Q: What does DFT (r2SCAN) give for monoclinic Al<sub>2</sub>BeCuLiS<sub>5</sub> in P2<sub>1</sub>, #4?
A: The interband spacing to the next-higher band at the electron band edge is 0.04 eV, the minimum splitting between the top two valence bands near the VBM is 0.03 eV, the minimum eigenvalue of the hole effective-mass tensor is 1.22 m_e, the energy separation between the VBM and the opposite-spin valence band edge is 0.00 eV and the vertical energy spacing from the valence band edge to the next band below is 0.06 eV.

Q: What does r2SCAN+rVV10 give for orthorhombic zinc selenate in Pnma, #62?
A: The interband spacing to the next-higher band at the electron band edge is 1.81 eV, the minimum splitting between the top two valence bands near the VBM is 0.00 eV, the minimum eigenvalue of the hole effective-mass tensor is 2.53 m_e, the effective hole mass m<sub>h</sub>* along the direction of largest mass is 3.52 m_e, the energy separation between the VBM and the opposite-spin valence band edge is 0.00 eV and the vertical energy spacing from the valence band edge to the next band below is 0.33 eV.

Task: estimate the r2SCAN+rVV10 result for orthorhombic NbAgKCsS<sub>4</sub> in Fdd2, #43.
Answer: interband spacing to the next-higher band at the electron band edge 0.19 eV, minimum splitting between the top two valence bands near the VBM 0.00 eV, minimum eigenvalue of the hole effective-mass tensor 1.22 m_e, energy separation between the VBM and the opposite-spin valence band edge 0.00 eV and vertical energy spacing from the valence band edge to the next band below 0.07 eV

Q: What does r2SCAN+rVV10 give for orthorhombic silver(I) tricyanomethanide in Ima2, #46?
A: The interband spacing to the next-higher band at the electron band edge is 0.24 eV, the minimum splitting between the top two valence bands near the VBM is 0.01 eV, the minimum eigenvalue of the hole effective-mass tensor is 1.19 m_e, the effective hole mass m<sub>h</sub>* along the direction of largest mass is 6.38 m_e, the energy separation between the VBM and the opposite-spin valence band edge is 0.00 eV and the vertical energy spacing from the valence band edge to the next band below is 0.35 eV.

Task: estimate the r2SCAN+rVV10 result for hexagonal Sc<sub>2</sub>AgNaO<sub>4</sub> in P6<sub>3</sub>/mmc, #194.
Answer: interband spacing to the next-higher band at the electron band edge 0.16 eV, minimum splitting between the top two valence bands near the VBM 0.00 eV, minimum eigenvalue of the hole effective-mass tensor 1.92 m_e, effective hole mass m<sub>h</sub>* along the direction of largest mass 46.14 m_e, energy separation between the VBM and the opposite-spin valence band edge 0.00 eV and vertical energy spacing from the valence band edge to the next band below 0.00 eV

Q: What does r2SCAN+rVV10 give for Sc2AlSb3O12 in P21/c?
A: The interband spacing to the next-higher band at the electron band edge is 1.09 eV, the minimum splitting between the top two valence bands near the VBM is 0.00 eV, the minimum eigenvalue of the hole effective-mass tensor is 1.58 m_e, the effective hole mass m<sub>h</sub>* along the direction of largest mass is 2.53 m_e, the energy separation between the VBM and the opposite-spin valence band edge is 0.00 eV and the vertical energy spacing from the valence band edge to the next band below is 0.18 eV.

Q: What does r2SCAN+rVV10 give for CsPrMgTe3 in Cmcm?
A: The interband spacing to the next-higher band at the electron band edge is 0.39 eV, the minimum splitting between the top two valence bands near the VBM is 0.00 eV, the minimum eigenvalue of the hole effective-mass tensor is 0.24 m_e, the effective hole mass m<sub>h</sub>* along the direction of largest mass is 4.11 m_e, the energy separation between the VBM and the opposite-spin valence band edge is 0.00 eV and the vertical energy spacing from the valence band edge to the next band below is 0.10 eV.

Task: estimate the r2SCAN+rVV10 result for trirutile-type Al<sub>2</sub>TeO<sub>6</sub>.
Answer: interband spacing to the next-higher band at the electron band edge 0.84 eV, minimum splitting between the top two valence bands near the VBM 0.52 eV, minimum eigenvalue of the hole effective-mass tensor 1.23 m_e, effective hole mass m<sub>h</sub>* along the direction of largest mass 1.74 m_e, energy separation between the VBM and the opposite-spin valence band edge 0.00 eV and vertical energy spacing from the valence band edge to the next band below 0.85 eV

Task: estimate the r2SCAN+rVV10 result for rock-salt caesium fluoride.
Answer: interband spacing to the next-higher band at the electron band edge 2.41 eV, minimum splitting between the top two valence bands near the VBM 0.03 eV, minimum eigenvalue of the hole effective-mass tensor 1.94 m_e, effective hole mass m<sub>h</sub>* along the direction of largest mass 1.94 m_e, energy separation between the VBM and the opposite-spin valence band edge 0.00 eV and vertical energy spacing from the valence band edge to the next band below 0.21 eV

Q: What does r2SCAN+rVV10 give for Pr$_4$PdO$_7$ in C2/m, monoclinic?
A: The interband spacing to the next-higher band at the electron band edge is 3.82 eV, the minimum splitting between the top two valence bands near the VBM is 0.13 eV, the minimum eigenvalue of the hole effective-mass tensor is 0.74 m_e, the energy separation between the VBM and the opposite-spin valence band edge is 0.00 eV and the vertical energy spacing from the valence band edge to the next band below is 0.19 eV.

Task: estimate the DFT (r2SCAN) result for Zn2SiO4 in I-42d.
Answer: interband spacing to the next-higher band at the electron band edge 3.92 eV, minimum splitting between the top two valence bands near the VBM 0.03 eV, minimum eigenvalue of the hole effective-mass tensor 4.27 m_e, effective hole mass m<sub>h</sub>* along the direction of largest mass 8.95 m_e, energy separation between the VBM and the opposite-spin valence band edge 0.00 eV and vertical energy spacing from the valence band edge to the next band below 0.15 eV

Task: estimate the r2SCAN+rVV10 result for Hg3GaF6 in R-3m.
Answer: interband spacing to the next-higher band at the electron band edge 0.47 eV, minimum splitting between the top two valence bands near the VBM 0.07 eV, minimum eigenvalue of the hole effective-mass tensor 1.31 m_e, effective hole mass m<sub>h</sub>* along the direction of largest mass 7.43 m_e, energy separation between the VBM and the opposite-spin valence band edge 0.00 eV and vertical energy spacing from the valence band edge to the next band below 0.74 eV

Q: What does r2SCAN+rVV10 give for rhombohedral DyNaO<sub>2</sub> in R-3m, #166?
A: The interband spacing to the next-higher band at the electron band edge is 2.06 eV, the minimum splitting between the top two valence bands near the VBM is 0.00 eV, the minimum eigenvalue of the hole effective-mass tensor is 2.72 m_e, the effective hole mass m<sub>h</sub>* along the direction of largest mass is 3.79 m_e, the energy separation between the VBM and the opposite-spin valence band edge is 0.00 eV and the vertical energy spacing from the valence band edge to the next band below is 0.00 eV.

Q: What does DFT (r2SCAN) give for NiAs-type baria?
A: The interband spacing to the next-higher band at the electron band edge is 1.81 eV, the minimum splitting between the top two valence bands near the VBM is 0.42 eV, the minimum eigenvalue of the hole effective-mass tensor is 1.60 m_e, the effective hole mass m<sub>h</sub>* along the direction of largest mass is 1.84 m_e, the energy separation between the VBM and the opposite-spin valence band edge is 0.00 eV and the vertical energy spacing from the valence band edge to the next band below is 0.86 eV.

Q: What does DFT (r2SCAN) give for Cu3Ga2Al9O18 in P-1?
A: The interband spacing to the next-higher band at the electron band edge is 1.04 eV, the minimum splitting between the top two valence bands near the VBM is 0.00 eV, the minimum eigenvalue of the hole effective-mass tensor is 2.26 m_e, the energy separation between the VBM and the opposite-spin valence band edge is 0.00 eV and the vertical energy spacing from the valence band edge to the next band below is 0.00 eV.

Task: estimate the r2SCAN+rVV10 result for tetragonal mercury dichloride in P4<sub>2</sub>/mnm, #136.
Answer: interband spacing to the next-higher band at the electron band edge 1.62 eV, minimum splitting between the top two valence bands near the VBM 0.00 eV, minimum eigenvalue of the hole effective-mass tensor 0.67 m_e, effective hole mass m<sub>h</sub>* along the direction of largest mass 1.22 m_e, energy separation between the VBM and the opposite-spin valence band edge 0.00 eV and vertical energy spacing from the valence band edge to the next band below 0.00 eV

Q: What does DFT (r2SCAN) give for monoclinic AlCuLiBS<sub>4</sub> in Pc, #7?
A: The interband spacing to the next-higher band at the electron band edge is 0.95 eV, the minimum splitting between the top two valence bands near the VBM is 0.01 eV, the minimum eigenvalue of the hole effective-mass tensor is 1.69 m_e, the effective hole mass m<sub>h</sub>* along the direction of largest mass is 3.88 m_e, the energy separation between the VBM and the opposite-spin valence band edge is 0.00 eV and the vertical energy spacing from the valence band edge to the next band below is 0.31 eV.

Q: What does r2SCAN+rVV10 give for KTbCl4 in P4/nbm?
A: The interband spacing to the next-higher band at the electron band edge is 0.58 eV, the minimum splitting between the top two valence bands near the VBM is 0.00 eV, the minimum eigenvalue of the hole effective-mass tensor is 2.30 m_e, the energy separation between the VBM and the opposite-spin valence band edge is 0.00 eV and the vertical energy spacing from the valence band edge to the next band below is 0.00 eV.

Task: estimate the DFT (r2SCAN) result for MgZnO2 in I41/amd.
Answer: interband spacing to the next-higher band at the electron band edge 3.42 eV, minimum splitting between the top two valence bands near the VBM 0.00 eV, minimum eigenvalue of the hole effective-mass tensor 0.64 m_e, energy separation between the VBM and the opposite-spin valence band edge 0.00 eV and vertical energy spacing from the valence band edge to the next band below 0.02 eV

Q: What does r2SCAN+rVV10 give for monoclinic scandium orthoarsenate in P2<sub>1</sub>/c, #14?
A: The interband spacing to the next-higher band at the electron band edge is 1.05 eV, the minimum splitting between the top two valence bands near the VBM is 0.40 eV, the minimum eigenvalue of the hole effective-mass tensor is 1.36 m_e, the effective hole mass m<sub>h</sub>* along the direction of largest mass is 4.05 m_e, the energy separation between the VBM and the opposite-spin valence band edge is 0.00 eV and the vertical energy spacing from the valence band edge to the next band below is 0.42 eV.

Q: What does DFT (r2SCAN) give for Na2MgSiSe4 in C2?
A: The interband spacing to the next-higher band at the electron band edge is 1.08 eV, the minimum splitting between the top two valence bands near the VBM is 0.05 eV, the minimum eigenvalue of the hole effective-mass tensor is 1.36 m_e, the effective hole mass m<sub>h</sub>* along the direction of largest mass is 6.25 m_e, the energy separation between the VBM and the opposite-spin valence band edge is 0.00 eV and the vertical energy spacing from the valence band edge to the next band below is 0.16 eV.

Task: estimate the r2SCAN+rVV10 result for trigonal CaAs<sub>2</sub>O<sub>6</sub> in P-31m, #162.
Answer: interband spacing to the next-higher band at the electron band edge 1.70 eV, minimum splitting between the top two valence bands near the VBM 0.02 eV, minimum eigenvalue of the hole effective-mass tensor 3.51 m_e, effective hole mass m<sub>h</sub>* along the direction of largest mass 8.13 m_e, energy separation between the VBM and the opposite-spin valence band edge 0.00 eV and vertical energy spacing from the valence band edge to the next band below 0.22 eV

Q: What does DFT (r2SCAN) give for monoclinic BeLi<sub>2</sub>SiSe<sub>4</sub> in Pc, #7?
A: The interband spacing to the next-higher band at the electron band edge is 0.72 eV, the minimum splitting between the top two valence bands near the VBM is 0.05 eV, the minimum eigenvalue of the hole effective-mass tensor is 0.41 m_e, the effective hole mass m<sub>h</sub>* along the direction of largest mass is 2.87 m_e, the energy separation between the VBM and the opposite-spin valence band edge is 0.00 eV and the vertical energy spacing from the valence band edge to the next band below is 0.13 eV.

Q: What does DFT (r2SCAN) give for tetragonal Bi<sub>2</sub>CaO<sub>4</sub> in P4<sub>2</sub>/mbc, #135?
A: The interband spacing to the next-higher band at the electron band edge is 0.08 eV, the minimum splitting between the top two valence bands near the VBM is 0.00 eV, the minimum eigenvalue of the hole effective-mass tensor is 2.12 m_e, the effective hole mass m<sub>h</sub>* along the direction of largest mass is 4.00 m_e, the energy separation between the VBM and the opposite-spin valence band edge is 0.00 eV and the vertical energy spacing from the valence band edge to the next band below is 0.00 eV.

Task: estimate the DFT (r2SCAN) result for ZnBe2S3 in Cc.
Answer: interband spacing to the next-higher band at the electron band edge 1.10 eV, minimum splitting between the top two valence bands near the VBM 0.00 eV, minimum eigenvalue of the hole effective-mass tensor 0.39 m_e, effective hole mass m<sub>h</sub>* along the direction of largest mass 1.65 m_e, energy separation between the VBM and the opposite-spin valence band edge 0.00 eV and vertical energy spacing from the valence band edge to the next band below 0.04 eV

Q: What does r2SCAN+rVV10 give for KSrBi(BO3)2 in P21/m?
A: The interband spacing to the next-higher band at the electron band edge is 0.08 eV, the minimum splitting between the top two valence bands near the VBM is 0.13 eV, the minimum eigenvalue of the hole effective-mass tensor is 1.18 m_e, the effective hole mass m<sub>h</sub>* along the direction of largest mass is 5.82 m_e, the energy separation between the VBM and the opposite-spin valence band edge is 0.00 eV and the vertical energy spacing from the valence band edge to the next band below is 0.66 eV.

Q: What does r2SCAN+rVV10 give for orthorhombic AgCs<sub>2</sub>Cl<sub>3</sub> in Pnma, #62?
A: The interband spacing to the next-higher band at the electron band edge is 0.71 eV, the minimum splitting between the top two valence bands near the VBM is 0.00 eV, the minimum eigenvalue of the hole effective-mass tensor is 2.86 m_e, the effective hole mass m<sub>h</sub>* along the direction of largest mass is 27.93 m_e, the energy separation between the VBM and the opposite-spin valence band edge is 0.00 eV and the vertical energy spacing from the valence band edge to the next band below is 0.05 eV.

Task: estimate the DFT (r2SCAN) result for cubic dimagnesium silicate in Fd-3m, #227.
Answer: interband spacing to the next-higher band at the electron band edge 1.93 eV, minimum splitting between the top two valence bands near the VBM 0.00 eV, minimum eigenvalue of the hole effective-mass tensor 4.23 m_e, effective hole mass m<sub>h</sub>* along the direction of largest mass 4.23 m_e, energy separation between the VBM and the opposite-spin valence band edge 0.00 eV and vertical energy spacing from the valence band edge to the next band below 0.06 eV

Task: estimate the DFT (r2SCAN) result for orthorhombic Ge<sub>3</sub>SiO<sub>8</sub> in Cmmm, #65.
Answer: interband spacing to the next-higher band at the electron band edge 3.05 eV, minimum splitting between the top two valence bands near the VBM 0.75 eV, minimum eigenvalue of the hole effective-mass tensor 1.21 m_e, effective hole mass m<sub>h</sub>* along the direction of largest mass 1.92 m_e, energy separation between the VBM and the opposite-spin valence band edge 0.00 eV and vertical energy spacing from the valence band edge to the next band below 0.82 eV

Q: What does r2SCAN+rVV10 give for cubic YAgCs<sub>2</sub>Cl<sub>6</sub> in Fm-3m, #225?
A: The interband spacing to the next-higher band at the electron band edge is 0.16 eV, the minimum splitting between the top two valence bands near the VBM is 0.00 eV, the minimum eigenvalue of the hole effective-mass tensor is 1.22 m_e, the effective hole mass m<sub>h</sub>* along the direction of largest mass is 1.22 m_e, the energy separation between the VBM and the opposite-spin valence band edge is 0.00 eV and the vertical energy spacing from the valence band edge to the next band below is 0.00 eV.

Task: estimate the DFT (r2SCAN) result for orthorhombic Al<sub>5</sub>Cu<sub>2</sub>Li<sub>3</sub>S<sub>10</sub> in Pna2<sub>1</sub>, #33.
Answer: interband spacing to the next-higher band at the electron band edge 0.14 eV, minimum splitting between the top two valence bands near the VBM 0.00 eV, minimum eigenvalue of the hole effective-mass tensor 1.79 m_e, energy separation between the VBM and the opposite-spin valence band edge 0.00 eV and vertical energy spacing from the valence band edge to the next band below 0.00 eV

Task: estimate the r2SCAN+rVV10 result for orthorhombic gallium(III) arsenate in Pnma, #62.
Answer: interband spacing to the next-higher band at the electron band edge 2.43 eV, minimum splitting between the top two valence bands near the VBM 0.00 eV, minimum eigenvalue of the hole effective-mass tensor 1.95 m_e, effective hole mass m<sub>h</sub>* along the direction of largest mass 4.97 m_e, energy separation between the VBM and the opposite-spin valence band edge 0.00 eV and vertical energy spacing from the valence band edge to the next band below 0.07 eV